| compound | system | method | remark | initial-state oxygen 1s core-electron binding energy minus its mean value in the film without defects [eV] | O 1s BE shift (initial state only, same atom, defective minus pristine) [eV] |
|---|---|---|---|---|---|
| amorphous InGaZnO4 | O atom (bonded to 1 In and 3 Zn; 3.08 Å from the defect) at interstitial H (charge +1; as a hydroxyl; nearest metals Ga at 2.5 Å, In at 2.6 Å, In at 2.7 Å, In at 2.9 Å and Ga at 2.9 Å) | DFT-r2SCAN | not checked against measurements; a learned potential made the glass; includes a lasting rearrangement of the glass; without the cell's charged background, about 0.2 eV higher per unit of positive charge; with the core hole its sign may differ | 0.16 | 0.23 |
| amorphous In-Ga-Zn-O (In:Ga:Zn = 2:1:3) | O atom (bonded to 2 In and 2 Zn; 2.43 Å from the defect) at an O vacancy holding one H (charge -1; as H on metal; the missing O was bonded to 2 In and 2 Zn; nearest metals Zn at 1.9 Å, In at 1.9 Å, Zn at 2.3 Å, In at 2.6 Å and Zn at 3.7 Å) | DFT-r2SCAN | not checked against measurements; a learned potential made the glass; it may ionize in a larger cell; metals trap two of the electrons, and in HSE06 such forms are almost never as stable as charge +1; without the cell's charged background, about 0.2 eV higher per unit of positive charge; with the core hole its sign may differ | 0.43 | 0.48 |
| amorphous In-Ga-Zn oxide (In:Ga:Zn = 5:1:3) | O atom (bonded to 1 In, 1 Ga and 2 Zn; 3.98 Å from the defect) at interstitial H (charge -1; as a hydroxyl; nearest metals Zn at 2.4 Å, Ga at 2.5 Å, In at 2.6 Å, In at 2.7 Å and In at 2.8 Å) | DFT-r2SCAN | not checked against measurements; a learned potential made the glass; metals trap two of the electrons, and in HSE06 such forms are almost never as stable as charge +1; without the cell's charged background, about 0.2 eV higher per unit of positive charge; with the core hole its sign may differ | 0.22 | 0.17 |